Calculated properties

Crystal & Symmetry & Case & Theory & Atomic volume [Å^3/atom] \\
\hline
Mn$_{2}$CoPt$_{2}$Ni$_{3}$ & Amm2, orthorhombic & - & r2SCAN meta-GGA & 12.8 \\
Co$_{2}$AlInO$_{8}$ & P$\bar{1}$, triclinic & spin-restricted & GGA-PBEsol & 9.5 \\
Ir2NiCuAl2 & P4mm & -3.6% uniaxial strain along [110] & r2SCAN meta-GGA & 12.5 \\
GaAl$_{7}$P$_{2}$As$_{6}$ & Pm, monoclinic & biaxially strained by -2% in the (100) plane & HSE06 hybrid DFT & 21.7 \\